Computed values

NV⁻ in 3C-SiC with side C and back Sn at (+0.5, +2, 0)% strain | VASP (PBE) | fine-structure parameter D 1053 MHz | rhombic ZFS parameter 622 MHz | ¹³C isotropic hyperfine constant a at the C1 site 48.2 MHz
NV⁻ center in diamond with Ge at the cap site and Si at the side site under (−0.5, +2, 0)% strain | Our DFT code (PBE, 216 sites) | fine-structure parameter D 2155 MHz | ¹³C dipolar hyperfine coupling b at C1 23.0 MHz